{"formula": "amorphous mixed oxide of indium, gallium and zinc in the atomic proportions 4:1:1", "case": "O atom (bonded to 3 In; 2.54 Å from the defect) at an O vacancy with one H 2.5 Å away (charge -1; as H on metal; the missing O was bonded to 4 In; the metals nearest to the vacant site are In at 1.9 Å, In at 2.0 Å, In at 2.0 Å, In at 2.4 Å and In at 3.7 Å)", "xc": "r2SCAN", "remark": "such values missed their lab check; a learned potential made the glass; the structure isn't a minimum in HSE06; it may ionize in a larger cell; metals trap two of the electrons, and in HSE06 such forms are almost never as stable as charge +1; includes a lasting rearrangement of the glass", "NQCC C_Q for ¹⁷O [MHz]": 5.67, "EFG asymmetry parameter η": 0.40}